DFT results

Crystal; Case; Theory; Remark; Isotropic component of the ¹⁷⁷Hf hyperfine tensor [MHz]; ¹⁷⁷Hf anisotropic hyperfine parameter b (A∥ = a + 2b) [MHz]
monoclinic HfO2; nearest-neighbor Ca_Hf–V_O pair, charge +1, spin 1/2, on the O site with 3 Hf at a mean 2.08 Å, about C1 symmetry, nucleus: Hf with 7 O at 2.02 to 2.24 Å, 2.12 Å from the atom with the most spin; DD-PBE0 on HSE06 geometries; "this charge is never the stable one; the isotropic part lacks core polarization"; -17.9; -0.58